[DFT (r2SCAN)] InSb (F-43m) with Si replacing 1.56% of the In atoms (2.3×10²⁰ cm⁻³), periodically repeated neutral dopants, r2SCAN+rVV10 lattice constants of the pristine host, site symmetry -43m (remark: not checked against measurements): ⟨d_NN⟩ around Si = 2.650 Å, magnitude of the Si off-centring from the lattice site = 0.00 Å, average first-shell distance around the replaced atom in the undoped lattice = 2.824 Å